At the HSE06-D3(BJ)//r2SCAN+rVV10 with a ωB97M-V cluster correction level, the reaction Si-H* + Ge(OEt)4 → Si-Ge(OEt)3* + EtOH (ligand exchange on a hydrogen-ended surface) on (2×1) dimer reconstruction of silicon (100) bearing one chemisorbed hydrogen atom on each dimer atom (cell area 1.18 nm²) (remark: not checked against measurements; crowded by its periodic images) shows an activation barrier (from the adsorbed state) of 1.66 eV, a transition-state energy (relative to the separated reactants) of 0.98 eV, a reverse barrier (from the adsorbed products) of 2.02 eV and an overall barrier (largest rise from any state to a later one, desorption included) of 1.66 eV.